{"compound": "3C-SiC", "space_group": "F-43m", "system": "-2.4% uniaxial strain along [110], other dimensions held", "method": "DFT-PBEsol", "hole effective mass (harmonic mean over directions) [m_0]": 0.510, "E_strain [meV atom⁻¹]": 10.11, "tension-positive uniaxial stress [GPa]": -13.01, "measured": "unstrained SiC (3C, F-43m): hole mass = 0.45 m_e"}